We ran MACE-MPA-0 (machine-learned potential) on LuTi2Co3 [P4/mmm] and found that its highest zone-centre vibration of the computed cell is 281.6 cm⁻¹.

When HgPb3Se4 [P-43m] is calculated with r²SCAN, the highest zone-centre vibration of the computed cell is 151.4 cm⁻¹.

We ran r²SCAN on Y2SeS2 [C2/c] and found that its highest zone-centre vibration of the computed cell is 307.4 cm⁻¹ and its energy of mixing from Y2Se3 and Y2S3 in the C2/c structure is -8.694 meV/atom.

When Au2ZnGeS4 [I-4] is calculated with GGA-PBEsol, the highest zone-centre vibration of the computed cell is 347.9 cm⁻¹.